First-principles data

With rev-vdW-DF2//r2SCAN+rVV10, we obtain for the reaction O(surface) + 2 HF(g) → 2 F(surface) + H2O(g) on InGaZnO₄ (amorphous, initially bare) after 2-for-1 substitution of F for O at 6.0 O sites per square nanometer (A = 1.16 nm² per surface cell) (remark: not checked against measurements; one patch of a glass that a learned potential made) an average ΔE of reaction over the coverage range from zero to the present coverage of -1.53 eV and an avg. reaction energy, initial coverage 3.4 nm⁻², final coverage as stated of -1.29 eV. Calculations on an O atom (bonded to 2 Si at 1.63 Å with an angle of 128°; 3.2 Å from the defect's centre; 2.1 Å into the amorphous SiO2 from the interface) at an O dangling bond (backed by one Si) with Cl in place of the O (charge 0; 4.0 Å into the amorphous SiO2 from the interface) in a stack of SiO2 on Si(001) with HSE06 ΔSCF (remark: atoms' shifts narrowly missed their lab check; one small model of the interface) yield an E_B(O 1s, with defect) − E_B(O 1s, same atom without defect) of -0.29 eV. Calculations on the etch step *Hf + *NH2 + HCl(g) + H2O(g) → *Hf-Cl + H2O(g) + NH3(g) (HCl turning NH2 into NH3, with H2O as the proton's relay) on aminated m-HfO₂(001) (3.8 bridging NH₂/nm², 3.8 bridging OH/nm²) (A = 1.06 nm² per surface cell) with RPBE//r2SCAN+rVV10 (remark: not checked against measurements; a barrierless path may exist; a better way to the gas may need less; a lower path may exist; the barrier may be largely the molecule's release from another site; the surface is metastable, as it has a lower form) yield an effective barrier including desorption, defined as the largest rise from any state to a later state of 0.40 eV. Calculations on wurtzite GaN containing 29.2 at.% scandium relative to total cations (unstressed, one Ga₃₄Sc₁₄N₄₈ SQS, uniform polarity inversion across the flat-layer hexagonal state) with r2SCAN+rVV10 yield a volume per cation site at the transition state of 23.23 Å^3, a transition-state c/a ratio of 1.326 and a theoretical energy band gap (at the transition state) of 2.09 eV. Calculations on the gas-phase dissociative ionization e⁻ + HfCl3(OtBu) → HfCl3⁺ + OtBu + 2 e⁻ with ωB97M-V//ωB97X-D3(BJ) (remark: not checked against measurements) yield a 0 K thermochemical threshold energy of 13.31 eV. With r2SCAN+rVV10, we obtain for a full inhibitor layer of bis(dimethylamino)dimethylsilane (bound by SiMe2(NMe2)2 + H* → SiC4H12N* + C2H7N) on β-Si₃N₄(0001) with 6.0 OH/nm² and 6.0 NH/nm² (inhibitor coverage 2.0 nm⁻² (molecules), 1.50 nm² cell) (remark: this method missed its lab check on layers' densities and losses; the slab has a lower form) a mean per-molecule reaction energy (ΔE) of -1.16 eV and a ΔE for re-adding the most weakly bound molecule to the layer of -1.31 eV. With rev-vdW-DF2, we obtain for the decomposition of surface-bound RuO(CH₂CHCH₂) to surface-bound Ru(CH₂CHCH₂) and oxygen adatom on Ru(0001) (remark: this method missed its lab check) an intrinsic activation energy of the surface step, from the adsorbed reactant of 0.38 eV. Calculations on CN adsorbed on the Ir(111) surface with 6.8 preadsorbed CN per nm² (lateral cell area: 1.03 nm²) with optB88-vdW//rev-vdW-DF2 (remark: the same calculation in rev-vdW-DF2 missed its lab check on clean surfaces; the layer rearranges into a higher form than its reference, and a lower one may exist) yield a reaction energy to form it from the gases CH₄, NH₃ and H₂ of 3.17 eV and an E_ads − E_ads(clean surface), positive if weaker of 0.82 eV. Calculations on a vacancy of B next to interstitial H in h-BN (P63/mmc) (at the measured lattice, charge 0, spin 1, about C2v symmetry, nucleus: H with 1 N at 1.02 Å, part of the defect, 1.96 Å from the atom with the most spin) with DD-PBE0 on HSE06 geometries yield a ¹H isotropic hyperfine coupling constant of -8.49 MHz, a ¹H dipolar hyperfine coupling T (A∥ = a_iso + 2T) of 9.92 MHz and a site spin magnetisation (Voronoi-cell integration) of 0.089 electrons. With DD-PBE0 on HSE06 geometries, we obtain for the point defect V_Ti in rutile titania (#136) (charge -1, spin 1/2, about C1 symmetry, nucleus: O with 3 Ti at 1.89 to 2.03 Å, 2.46 Å from the atom with the most spin) (remark: this charge is never the stable one; the state is in doubt; the sign means little, as η is near 1) a ¹⁷O quadrupolar coupling constant C_Q of -1.58 MHz. Calculations on an O atom (bonded to 1 In and 3 Zn; 3.25 Å from the defect) at an O vacancy (charge 0; the missing O was bonded to 2 In and 2 Zn; nearest metals In at 1.4 Å, Zn at 2.2 Å, Zn at 2.6 Å, Zn at 2.6 Å and In at 2.7 Å) in amorphous In-Ga-Zn-O (In:Ga:Zn = 5:1:6) with LAK on r2SCAN geometries (remark: such values missed their lab check; a learned potential made the glass) yield a ¹⁷O C_Q of 2.89 MHz. With transition-state theory on rev-vdW-DF2//r2SCAN+rVV10, we obtain for (benzene)(1,3-cyclohexadiene)ruthenium adsorbed on a-SiO₂ with a surface OH coverage of 4.1 per nm² (slab cell with a surface area of 1.45 nm²) (remark: not checked against measurements; one patch of a glass that a learned potential made; the slab has a lower form) an activation energy of non-dissociative desorption at 250 °C (Arrhenius) of 0.83 eV, a log10 of the molecular desorption rate constant in s⁻¹ at 150 °C of 8.0, a log10 of the molecular desorption rate constant in s⁻¹ at 250 °C of 9.9, a log10 of the molecular desorption rate constant in s⁻¹ at 350 °C of 11.2 and a log10 of the molecular desorption rate constant in s⁻¹ at 450 °C of 12.1. Calculations on the negative-ion formation pathway V(NH₂) + e⁻ → NH₂⁻ + V in the gas phase with ωB97M-V//ωB97X-D3(BJ) (remark: not checked against measurements; a ground state's spin is unsure) yield a 0 K thermochemical threshold energy of 2.66 eV. Calculations on the gas-phase dissociative electron attachment e⁻ + WCpH2 → WCpH⁻ + H with r2SCAN-D4//ωB97X-D3(BJ) (remark: not checked against measurements; a ground state's spin is unsure) yield a 0 K thermochemical threshold energy of 2.26 eV. With PBE0-D3(BJ)/SMD//B3LYP-D4 with no outer waters, we obtain for the aqueous conversion of [Ni(NH3)3(OH)(H2O)2]⁺ (octahedral, triplet) to [Ni(NH3)3(OH)]⁺ (square planar, singlet) (liquid water as the balancing species) (remark: not checked against measurements) a standard Gibbs energy change at 25 °C of 22.8 kJ mol⁻¹. Calculations on the gas-phase reaction Cu(acac)(NCMe) → Cu(acac) + MeCN (NCMe: acetonitrile, acac: acetylacetonato) with a collision-limit estimate on ωB97M-V//PBE0-D3(BJ) (remark: not checked against measurements) yield a log10 of the upper-bound first-order rate constant (s⁻¹) in the high-pressure limit at 200 °C of 4.9, a log10 of the upper-bound first-order rate constant (s⁻¹) in the high-pressure limit at 300 °C of 6.9 and a log10 of the upper-bound first-order rate constant (s⁻¹) in the high-pressure limit at 400 °C of 8.3.